| compound | case | method | shortest Cu-Ir distance from the solute [Å] | Bader partial charge of the Cu impurity atom [e] | Voronoi atomic volume of segregated Cu [Å3] |
|---|---|---|---|---|---|
| Cu segregated at the Σ3 (111)[1-10] symmetric tilt grain boundary in fcc Ir | energetically preferred site, 0.77 nm² of boundary area per solute atom | r2SCAN | 2.71 | 0.39 | 14.2 |